Within rev-vdW-DF2, the band of the Si-O stretch of OH bonded to Si and Zr (one mode per cell) at the reacting site before the step Zr-O-H* + Hf(NMe2)4 → Zr-O-Hf(NMe2)3* + HNMe2 (earlier: ZrCl4 binds at O-H and loses Cl as HCl, then H2O replaces the grafted group's Cl with OH, releasing HCl (three times)) on α-cristobalite SiO2(101) slab bearing 4.9 single silanols (≡Si-OH) per square nanometer of surface (1.6 nm² cell) (remark: such values missed their lab check in r2SCAN+rVV10) is found to have a harmonic vibrational wavenumber ν̃ of 834 cm-1.